At the r2SCAN+SOC level, La2Cu2O5 in Pbam, orthorhombic shows a density of states within about 0.4 eV of the Fermi level of 0.238 states/eV per atom.
At the HISS level, SrY3Zn4 in P4/mmm shows a density of states within about 0.4 eV of the Fermi level of 0.544 states/eV per atom.